Computed values

Crystal & Symmetry & System & Method & Result \\
\hline
ScGa$_2$ & Cmcm & - & SCAN+rVV10 & density of states within about 0.2 eV of the Fermi energy 0.522 states/eV per atom \\
TiVPd$_2$Si$_4$ & P4/mmm & - & LDA (VWN) & density of states within about 0.2 eV of the Fermi energy 0.633 states/eV per atom \\
W$_6$MoRh & Cmmm & - & HSE06 hybrid DFT & density of states within about 0.2 eV of the Fermi energy 0.615 states/eV per atom; G$_H$ 134.7 GPa; Young's modulus (Voigt–Reuss–Hill average) 353.8 GPa; Poisson's ratio (Voigt–Reuss–Hill average) 0.313; longitudinal sound speed in the polycrystalline material 5.330 km s⁻¹; isotropic aggregate V$_S$ 2.781 km s⁻¹ \\
In$_2$AsN & P4/mmm & - & TASK & density of states within about 0.2 eV of the Fermi energy 0.393 states/eV per atom; Fermi velocity averaged over the Fermi surface 4.950 10⁵ m/s \\
YAu$_2$Tl & Fm$\bar{3}$m & - & mBEEF & density of states within about 0.2 eV of the Fermi energy 0.406 states/eV per atom; Fermi velocity averaged over the Fermi surface 9.125 10⁵ m/s \\
delafossite RhPdO$_2$ & - & - & revTPSS & density of states within about 0.2 eV of the Fermi energy 0.151 states/eV per atom; Fermi velocity averaged over the Fermi surface 5.791 10⁵ m/s \\
omega-Nb & - & - & HSE06 hybrid DFT & density of states within about 0.2 eV of the Fermi energy 0.843 states/eV per atom; Fermi velocity averaged over the Fermi surface 5.397 10⁵ m/s \\
MoPdNi$_2$Ge$_2$ & P4mm & - & r2SCAN meta-GGA & density of states within about 0.2 eV of the Fermi energy 0.811 states/eV per atom \\
Sc$_2$HfTe$_4$ & Cmmm & (001) in-plane biaxial strain of +2% & rev-vdW-DF2 & density of states within about 0.2 eV of the Fermi energy 0.628 states/eV per atom; ΔE vs. the undeformed cell 7.616 meV atom⁻¹; half-trace of the in-plane stress tensor (compression negative) 2.066 GPa \\
B20 PtAl & P2$_1$3 & uniaxial [111] strain of +3.6%, laterally clamped & DFT (PBEsol) & density of states within about 0.2 eV of the Fermi energy 0.218 states/eV per atom; ΔE vs. the undeformed cell 16.42 meV atom⁻¹; applied uniaxial stress (σ > 0 for tension) 9.608 GPa \\
Ni3AuSn2 & P6/mmm & on the lattice of Ni3InSn2 & WC & density of states within about 0.2 eV of the Fermi energy 0.610 states/eV per atom; highest spin magnetic moment among all atomic sites 0.000 μB \\
Ni$_2$In & Fd$\bar{3}$m & - & DFT-LDA & density of states within about 0.2 eV of the Fermi energy 1.305 states/eV per atom \\